Calculated properties

[GGA-PBEsol] FeMnPt (Imm2, no. 44) (remark: not the ground state; doubtful: the cells may be in different spin or electronic states, so their differences needn't come from the stated change): lowest optical phonon at the zone centre (negative if imaginary) = 150.5 cm⁻¹